crystal; symmetry; system; theory; remark; result
beta-Si3N4; P63/m; Re on Si's site, charge +1, spin 1, about Cs symmetry, nucleus: N with 2 Si at 1.76 Å and 1 Re at 1.94 Å, 1.94 Å from the atom with the most spin; hybrid DFT (HSE06); -; "principal ¹⁴N hyperfine value (smallest in size) 2.59 MHz; principal ¹⁴N hyperfine value (middle in size) -3.53 MHz; principal ¹⁴N hyperfine value (largest in size) -5.61 MHz; core-polarization part of the isotropic ¹⁴N hyperfine coupling -2.67 MHz"
hexagonal Al3Ir; P6_3/mmc, no. 194; free-standing [10-10] NW (diameter 0.56 nm), 12-atom Al9Ir3 repeat unit; PBEsol + non-self-consistent spin-orbit coupling on rescaled r2SCAN geometries; partly reconstructed from the ideal cut; density of states at the Fermi level (broadened, with the Fermi level inside its gap) 0.390 states/(eV atom)